DFT results

NiFe2P2O8 (P21/c, monoclinic), calculated at 300 K
functional: r2SCAN+U
median phonon mean free path for heat conduction: 36 nm
median v_g of heat-carrying phonons: 3.1 km s⁻¹
median relaxation time τ of the heat carriers: 9.7 ps